DFT results

Compound; System; Method; Remark; O K-edge absorption cross section at the 1st of 4 peaks [Mb]; Oxygen K-edge photoabsorption cross section at peak 2 of 4 [Mb]; O K-edge XAS peak height (absolute cross section, 3rd of 4 peaks) [Mb]; O K-edge NEXAFS peak height (absolute cross section, 4th of 4 peaks) [Mb]
a-InGaZnO₄ (low density, 4.75 g/cc); "O atom (neighbours Zn at 1.83 Å (which has 3 O), Ga at 1.88 Å (4 O), In at 2.08 Å (4 O); 3.21 Å from the defect) at an O vacancy (charge +2; the missing O was bonded to 2 In and 1 Zn; nearest metals Zn at 2.4 Å, Zn at 2.8 Å, In at 2.9 Å, Ga at 3.9 Å and Zn at 4.0 Å), 1 eV broadening applied, energy calibrant: measured ZnO peak"; LAK with a full core hole on r2SCAN geometries; "not checked against measurements; a learned potential made the glass; includes a lasting rearrangement of the glass"; 0.77; 0.87; 0.51; 0.44